Simulation summary

r²SCAN predicts that Ca4GeAs (space group P4/mmm) (on the lattice of Ca4SnAs) has a computed E_gap of 0.0 eV.
PET-MAD-S 1.6 (machine-learned potential) predicts that Ti2Ge (space group I4/mcm, No. 140) has a formation energy of -0.6 eV per atom.
HSE gives Na2TlInCl4 (space group P2/m, No. 10) (using the Na2TlInBr4 cell parameters) a computed E_gap of 3.8 eV.
GAM gives Hg4SSe2Te (space group P-4m2, No. 115) (using the Cd4SSe2Te cell parameters) (remark: without LO-TO splitting) a maximum zone-center phonon frequency (no LO-TO splitting) of 201 cm^-1.